Simulation summary

[r2SCAN+rVV10] monoclinic Ni(IO3)2·4H2O (P21/c): splitting between the top valence band and the next same-spin band = 0.00 eV, splitting between the highest spin-up and highest spin-down valence states = 0.14 eV